Computed values

Compound; Space group; Case; Theory; Remark; Result; experiment
Al4PAs2Sb; -; (11-20) film, about 8 Å thick (on the ordered crystal's own axes), with Bi for the outermost Sb; PBE; -; conduction band minimum below the vacuum level 4.1 eV; -
Cu2O; Pn-3m; -; PBEsol; -; "theoretical max. energy gap near EF 0.551 eV; theoretical HOMO-LUMO gap 0.551 eV"; band gap 2.1 eV (298 K)
monoclinic GeSiO4(010); P21/c; thickness t = 8.7 Å; HSE06@PBE; -; conduction band minimum below the vacuum level 5.2 eV; -
wurtzite AgBr; P63mc; (11-20) surface, 17.4 Å film; PBE0+D3(BJ); -; conduction band minimum below the vacuum level 4.0 eV; AgBr (Fm-3m): electron affinity 3.5 eV (approximate value)
ε-InSe; P-6m2; Bi_Se (site 1 of 2), 6.25% Bi-doped; PBE+D3(BJ); -; "cell length a 4.049 angstrom; c lattice constant 16.57 angstrom; average nearest-neighbor distance at the 3-coordinate dopant site 2.876 angstrom; volumetric strain based on volume per atom 1.328 %"; -
orthorhombic Li3PS2Se2(110); Fmm2; thickness t = 11.6 Å; HSE06@PBE; doubtful: the step to a band edge, which was taken from another method's bands, may not hold here; theoretical minimum direct band gap 3.256 eV; -
tetragonal TiMoC; I-4m2; -; r²SCAN; -; "cell length a 4.267 angstrom; c lattice constant 8.535 angstrom; mass per unit volume 6.662 g cm⁻³; ⟨dNN⟩ 2.040 angstrom; shortest interatomic distance 1.993 angstrom"; -
monoclinic TaW2Si6(100); C2/m; thickness t = 4.0 Å; r²SCAN; -; density of states within about 0.2 eV of the Fermi energy 0.781 states/eV per atom; -
Ti3CN2; P-3m1; (10-10) surface, 10.5 Å film; PBEsol; doubtful: it includes the strain energy of another functional's geometry; surface formation energy 3.4 J/m^2; -
tetragonal LaSbTe; P4/nmm; V_Sb^0, 24-atom simulation cell, with respect to the elemental phases; PET-OMat-S (machine-learned potential); -; E_f 1.1 eV; -
tetragonal Ga3As2Bi(100); I-4m2; thickness t = 4.2 Å; LDA; -; ionisation energy 4.7 eV; -
cubic AlSb(110); -; thickness t = 13.2 Å; HSE06@PBE; -; ionisation energy 5.1 eV; ionisation energy 5.15 eV (single crystal, (110) face, photoelectric threshold)
monoclinic Cd2MgZnS3Te; Pm; Tl_Cd (next to 3 S and 1 Te), substituted fraction x = 1/8; r²SCAN; -; "M_tot per cell 0.998 μ_B; largest local magnetic moment (spin contribution) 0.165 μ_B"; -
rock-salt ThN; Fm-3m; (001) surface, 7.7 Å film; r²SCAN; -; "⟨dNN⟩ 2.519 angstrom; film thickness t from the outermost nuclear positions 5.128 angstrom; shortest interatomic distance 2.475 angstrom"; -
spinel Y2MgS4; -; -; PET-OMat-S+D3(BJ) (machine-learned potential); -; "longitudinal wave velocity of the polycrystalline aggregate 5.472 km/s; S-wave velocity of the polycrystalline material 2.709 km/s; Debye temperature derived from elastic moduli 313.6 K"; -
rhombohedral GeSe; -; 2D sheet, 3-layer-thick film; rev-vdW-DF2; -; cleavage energy 0.9 J/m^2; -
SnO2; P63mc; sheet, 5 layers; HSE06@PBE; doubtful; conduction band minimum below the vacuum level 6.2 eV; SnO2 (P42/mnm): electron affinity 4.45 eV
hexagonal CdZn2O3; P63mc; As_O (next to 3 Cd and 1 Zn), substituted fraction x = 1/18; PBE; -; theoretical HOMO-LUMO gap 0.000 eV; -
tetragonal ScTaMnCo(110); P4mm; thickness t = 6.5 Å; PBE; doubtful; vacuum work function 4.1 eV; -
orthorhombic NbTiS4; Pmn21; -; PET-MAD-S 1.6 (machine-learned potential); -; V/N 19 Å³ per atom; -
TaMo2ReS8; Pmm2; Cl substituting for S (next to 1 Mo and 2 Ta), 1 in 16; r2SCAN+D3(BJ); -; "cell length a 3.233 angstrom; lattice parameter b 12.06 angstrom; c lattice constant 5.552 angstrom; average nearest-neighbor distance at the 3-coordinate dopant site 2.497 angstrom; volumetric strain based on volume per atom 0.537 %"; -
monoclinic GaAlS3(001); C2/m; thickness t = 13.8 Å; PBE; -; ionisation energy 6.5 eV; -
orthorhombic Fe2Co(010); Fmmm; thickness t = 7.9 Å; PBEsol; -; net magnetization 2.3 Bohr magnetons per atom; -
CrMnAs2; -; (010) thin film, slab thickness of about 12 Å, surface indexed in the ordered cell; PBEsol; -; net magnetization 0.9 Bohr magnetons per atom; -